1. HfO2/SiO2 bilayer on (001) silicon, Hf atom (bonded to 7 O at 2.01 to 2.39 Å; 2.3 Å from the defect's centre; 2.0 Å into the amorphous HfO2 from the SiO2/HfO2 interface nearest the channel's upper face) at an O vacancy (charge +2; 3.5 Å into the amorphous HfO2 from the SiO2/HfO2 interface nearest the channel's upper face) in a stack: r2SCAN ΔSCF on HSE06 geometries (remark: atoms' shifts narrowly missed their lab check; one small model of the interface; atoms move off their sites; the defect has rebonded away from its first site; without the defect, a final state kept from drawing electrons into an empty level; a final state kept from drawing electrons into an empty level; the frozen core made Hf's shifts 21% too large in test molecules) Hf 4f BE shift vs. the same atom without the defect 0.93 eV
2. hafnon (HfSiO4), complex formed by a vacancy on the O sublattice and substitutional F on the O site, charge -1, atom: Hf with 6 O at 2.09 to 2.31 Å and 1 F at 2.21 Å, 2.2 Å from the defect: PBEsol ΔSCF on r2SCAN geometries (remark: such values missed their lab check, which had only other elements; the frozen core may make Hf's shifts 10 to 20% too large) Hf 4f core-electron binding energy shift (ΔCEBE) relative to the pristine lattice -0.91 eV
3. orthorhombic Hf0.5Zr0.5O2(100)/amorphous SiO2 stack, Hf atom (bonded to 6 O at 2.02 to 2.16 Å; 2.3 Å from the defect's centre; 6.5 Å into the orthorhombic Hf0.5Zr0.5O2 from the interface) at an O vacancy (charge +2; 5.9 Å into the orthorhombic Hf0.5Zr0.5O2 from the interface) in a stack: r2SCAN ΔSCF on HSE06 geometries (remark: atoms' shifts narrowly missed their lab check; one small model of the interface; the alloy is an ordered stand-in; the frozen core made Hf's shifts 21% too large in test molecules) Hf 4f BE shift vs. the same atom without the defect 0.28 eV
4. amorphous InGaZn4O7 capped with amorphous HfO2, Hf atom (bonded to 6 O at 1.92 to 2.41 Å; 2.5 Å from the defect's centre; 0.6 Å into the amorphous HfO2 from the interface) at an O vacancy with added NH (charge +6; 1.6 Å into the amorphous InGaZn4O7 from the interface) in a stack: HSE06 ΔSCF (remark: atoms' shifts narrowly missed their lab check; one small model of the interface; includes a wider rearrangement of the stack; an unsure alignment; atoms move off their sites; the passivant doesn't stay bonded at the defect; the frozen core made Hf's shifts 21% too large in test molecules) Hf 4f BE shift vs. the same atom without the defect 0.45 eV
5. amorphous InGa3Zn2O8 capped with amorphous HfO2, Hf atom (bonded to 7 O at 2.00 to 2.44 Å; 3.0 Å from the defect's centre; 3.1 Å into the amorphous HfO2 from the interface) at an O vacancy (charge +2; 1.1 Å into the amorphous HfO2 from the interface) in a stack: r2SCAN ΔSCF on HSE06 geometries (remark: atoms' shifts narrowly missed their lab check; one small model of the interface; includes a wider rearrangement of the stack; the frozen core made Hf's shifts 21% too large in test molecules) Hf 4f BE shift vs. the same atom without the defect 0.51 eV
6. α-Al2O3 in R-3c, Hf on Al's site next to a vacancy of Al, charge -2, atom: Hf with 6 O at 1.89 to 2.24 Å, part of the defect: HSE06 ΔSCF on r2SCAN geometries (remark: such values missed their lab check, which had only other elements; the frozen core may make Hf's shifts 10 to 20% too large) Hf 4f core-level shift with respect to Hf_Al in the +1 charge state -1.15 eV
7. amorphous Al2O3 capped with amorphous HfO2, Hf atom (bonded to 6 O at 1.95 to 2.29 Å; 2.4 Å from the defect's centre; 3.5 Å into the amorphous HfO2 from the interface) at an O vacancy (charge +2; 5.1 Å into the amorphous HfO2 from the interface) in a stack: r2SCAN ΔSCF on HSE06 geometries (remark: atoms' shifts narrowly missed their lab check; one small model of the interface; includes a wider rearrangement of the stack; the frozen core made Hf's shifts 21% too large in test molecules) Hf 4f core-electron binding energy shift (ΔCEBE), zeroed at the interior average of the amorphous HfO2 film without the defect 0.45 eV
8. m-HfO2, complex formed by substitutional S on the O site and substitutional La on the Hf site, charge -1, on the O site with 3 Hf at 2.04 to 2.14 Å, atom: Hf with 6 O at 2.06 to 2.23 Å and 1 S at 2.42 Å, 2.4 Å from the defect: r2SCAN ΔSCF (remark: such values missed their lab check, which had only other elements; the frozen core may make Hf's shifts 10 to 20% too large) Hf 4f core-electron binding energy shift (ΔCEBE) relative to the pristine lattice -0.48 eV, initial-state contribution to the Hf 4f core-level shift relative to the perfect crystal -0.30 eV, ΔEB(Hf 4f) due to final-state effects (vs. the pristine host) -0.18 eV